{"compound": "sapphire (Al₂O₃)", "system": "point defect Ptᵢ, charge -1, spin 1/2, about C1 symmetry, nucleus: O with 3 Al at 1.81 to 1.99 Å and 1 Pt at 2.15 Å, 2.15 Å from the atom with the most spin", "method": "DD-PBE0 on HSE06 geometries", "remark": "this charge is never the stable one", "¹⁷O A_iso [MHz]": -120, "anisotropic ¹⁷O hyperfine coupling constant b (A∥ = a + 2b) [MHz]": -26.3, "C_Q(¹⁷O) [MHz]": 2.76, "Voronoi spin population of the atom [electrons]": 0.152}
{"compound": "rutile (TiO₂)", "system": "point defect Tc_Ti, charge -2, spin 3/2, about Cs symmetry, nucleus: O with 2 Ti at 1.86 to 1.95 Å and 1 Tc at 2.06 Å, 2.06 Å from the atom with the most spin, mean of 2 alike", "method": "DD-PBE0 on HSE06 geometries", "remark": "this charge is never the stable one", "¹⁷O A_iso [MHz]": -0.97, "anisotropic ¹⁷O hyperfine coupling constant b (A∥ = a + 2b) [MHz]": -1.69, "C_Q(¹⁷O) [MHz]": -2.58, "Voronoi spin population of the atom [electrons]": 0.039}
{"compound": "monoclinic ZrO₂", "space_group": "P2₁/c", "system": "(Sc_Zr–Al_Zr) defect complex, charge -1, spin 1/2, about C1 symmetry, nucleus: O with 3 Zr at 2.05 to 2.19 Å, 2.77 Å from the atom with the most spin", "method": "r2SCAN on HSE06 geometries", "remark": "this charge is never the stable one; in a test radical the isotropic part was over 25% off the all-electron value", "¹⁷O A_iso [MHz]": -10.3, "anisotropic ¹⁷O hyperfine coupling constant b (A∥ = a + 2b) [MHz]": -7.80}
{"compound": "monoclinic HfO₂", "space_group": "P2₁/c", "system": "(Cuᵢ–N_O) defect complex, charge -1, spin 1/2, on the O site with 4 Hf at a mean 2.20 Å, about C1 symmetry, nucleus: O with 4 Hf at 2.11 to 2.29 Å, 2.87 Å from the atom with the most spin", "method": "hybrid DFT (HSE06)", "remark": "this charge is never the stable one", "¹⁷O A_iso [MHz]": -16.4, "anisotropic ¹⁷O hyperfine coupling constant b (A∥ = a + 2b) [MHz]": -7.82, "C_Q(¹⁷O) [MHz]": -0.46, "η_EFG": 0.16, "Voronoi spin population of the atom [electrons]": 0.069, "integrated s spin density inside the atomic PAW sphere [electrons]": 0.002}
{"compound": "alpha-quartz SiO₂", "space_group": "P3₂21", "system": "(Liᵢ–Ga_Si) defect complex, charge +1, spin 1/2, about C1 symmetry, nucleus: O with 2 Si at 1.59 to 1.64 Å, 2.54 Å from the atom with the most spin", "method": "r2SCAN on HSE06 geometries", "remark": "HSE06, which gave the structure, may spread the hole too far; in a test radical the isotropic part was over 25% off the all-electron value", "¹⁷O A_iso [MHz]": -6.71, "anisotropic ¹⁷O hyperfine coupling constant b (A∥ = a + 2b) [MHz]": -13.6}
{"compound": "MgO", "system": "(Ti_Mg–N_O) defect complex, charge 0, spin 1/2, about C4v symmetry, nucleus: O with 5 Mg at 2.12 to 2.14 Å and 1 Ti at 2.20 Å, 2.2 Å from the atom with the most spin", "method": "PBEsol on HSE06 geometries", "¹⁷O A_iso [MHz]": 0.10, "anisotropic ¹⁷O hyperfine coupling constant b (A∥ = a + 2b) [MHz]": -0.45, "C_Q(¹⁷O) [MHz]": -0.13, "Voronoi spin population of the atom [electrons]": -0.001}
{"compound": "HfSiO4", "space_group": "I41/amd", "system": "Ge on Hf's site, charge +1, spin 1/2, about C1 symmetry, nucleus: O with 1 Si at 1.57 Å and 1 Hf at 2.08 Å, 2.56 Å from the atom with the most spin", "method": "r2SCAN on HSE06 geometries", "remark": "in a test radical the isotropic part was over 25% off the all-electron value", "¹⁷O A_iso [MHz]": -16.2, "anisotropic ¹⁷O hyperfine coupling constant b (A∥ = a + 2b) [MHz]": -17.6}
{"compound": "bixbyite In₂O₃", "space_group": "Ia3̄", "system": "point defect As_O, charge +2, spin 1/2, about C1 symmetry, nucleus: O with 4 In at 2.14 to 2.24 Å, 3.56 Å from the atom with the most spin", "method": "r2SCAN on HSE06 geometries", "remark": "this charge is never the stable one; in a test radical the isotropic part was over 25% off the all-electron value", "¹⁷O A_iso [MHz]": -12.7, "anisotropic ¹⁷O hyperfine coupling constant b (A∥ = a + 2b) [MHz]": -6.10}
{"compound": "wurtzite ZnO", "space_group": "P63mc", "system": "Rh on Zn's site, charge 0, spin 3/2, about C3v symmetry, nucleus: O with 3 Zn at 1.96 Å and 1 Rh at 2.14 Å, 2.14 Å from the atom with the most spin", "method": "DD-PBE0 on HSE06 geometries", "¹⁷O A_iso [MHz]": -20.2, "anisotropic ¹⁷O hyperfine coupling constant b (A∥ = a + 2b) [MHz]": -4.72, "C_Q(¹⁷O) [MHz]": -0.26, "Voronoi spin population of the atom [electrons]": 0.134}
{"compound": "zircon-type ZrSiO₄", "system": "(Hᵢ–Al_Si) defect complex, charge +1, spin 1/2, about C1 symmetry, nucleus: O with 1 Al at 1.81 Å and 2 Zr at 2.23 to 2.34 Å, with the most spin", "method": "DD-PBE0 on HSE06 geometries", "¹⁷O A_iso [MHz]": -49.0, "anisotropic ¹⁷O hyperfine coupling constant b (A∥ = a + 2b) [MHz]": -126, "C_Q(¹⁷O) [MHz]": -14.7, "Voronoi spin population of the atom [electrons]": 0.849}
{"compound": "HfZrO₄", "space_group": "Pc", "system": "point defect Au_Hf, polar orthorhombic phase, Hf and Zr in alternate (001) planes, charge -2, spin 1/2, about C1 symmetry, nucleus: O with 2 Zr at 2.10 to 2.30 Å and 2 Hf at 2.15 to 2.23 Å, 4.46 Å from the atom with the most spin", "method": "hybrid DFT (HSE06)", "¹⁷O A_iso [MHz]": -3.71, "anisotropic ¹⁷O hyperfine coupling constant b (A∥ = a + 2b) [MHz]": -1.42, "C_Q(¹⁷O) [MHz]": -1.43, "η_EFG": 0.14, "Voronoi spin population of the atom [electrons]": 0.008, "spin-up minus spin-down p occupation in the atom's PAW sphere [electrons]": 0.006}
{"compound": "A-type La₂O₃", "system": "(Oᵢ–Ge_La) defect complex, charge +2, spin 1/2, about C1 symmetry, nucleus: O with 1 O at 1.32 Å and 5 La at 2.61 to 3.20 Å, 1.32 Å from the atom with the most spin", "method": "r2SCAN on HSE06 geometries", "remark": "in a test radical the isotropic part was over 25% off the all-electron value", "¹⁷O A_iso [MHz]": -48.2, "anisotropic ¹⁷O hyperfine coupling constant b (A∥ = a + 2b) [MHz]": -61.9}
{"compound": "beta-Ga2O3", "space_group": "C2/m", "system": "Fe on Ga's site next to S on O's site, charge +2, spin 5/2, on the O site with 3 Ga at a mean 1.91 Å and the Ga site with 6 O at a mean 2.00 Å, about C1 symmetry, nucleus: O with 3 Ga at 1.89 to 2.07 Å and 1 Fe at 2.10 Å, 2.1 Å from the atom with the most spin", "method": "PBEsol on HSE06 geometries", "¹⁷O A_iso [MHz]": -9.31, "anisotropic ¹⁷O hyperfine coupling constant b (A∥ = a + 2b) [MHz]": -2.18, "C_Q(¹⁷O) [MHz]": -2.25, "Voronoi spin population of the atom [electrons]": 0.090}
{"compound": "zinc-blende InP", "space_group": "F-43m", "system": "O on P's site next to O on P's site, charge +1, spin 1/2, about Cs symmetry, nucleus: O with 4 In at 2.27 to 2.43 Å, part of the defect, 2.43 Å from the atom with the most spin", "method": "r2SCAN on HSE06 geometries", "remark": "this charge is never the stable one; in a test radical the isotropic part was over 25% off the all-electron value", "¹⁷O A_iso [MHz]": -102, "anisotropic ¹⁷O hyperfine coupling constant b (A∥ = a + 2b) [MHz]": -9.06}
{"compound": "rutile SnO₂", "space_group": "P4₂/mnm", "system": "point defect Pd_Sn, charge +1, spin 1/2, about C2v symmetry, nucleus: O with 1 Pd at 1.95 Å and 2 Sn at 2.10 Å, 3.9 Å from the atom with the most spin", "method": "DD-PBE0 on HSE06 geometries", "¹⁷O A_iso [MHz]": -0.77, "anisotropic ¹⁷O hyperfine coupling constant b (A∥ = a + 2b) [MHz]": -9.33, "Voronoi spin population of the atom [electrons]": 0.037}
{"compound": "monoclinic InGaZnO₄", "space_group": "P2/m", "system": "(Va_O–Va_O) defect complex, Ga and Zn ordered in rows, charge +1, spin 1/2, on the O site with 3 In and 1 Zn at a mean 2.12 Å and the O site with 3 In and 1 Zn at a mean 2.12 Å, about C2h symmetry, nucleus: O with 1 Zn at 1.98 Å and 3 In at 2.15 to 2.17 Å, 3.91 Å from the atom with the most spin, mean of 4 alike", "method": "DD-PBE0 on HSE06 geometries", "remark": "this charge is never the stable one", "¹⁷O A_iso [MHz]": -9.68, "anisotropic ¹⁷O hyperfine coupling constant b (A∥ = a + 2b) [MHz]": -1.71, "Voronoi spin population of the atom [electrons]": 0.013}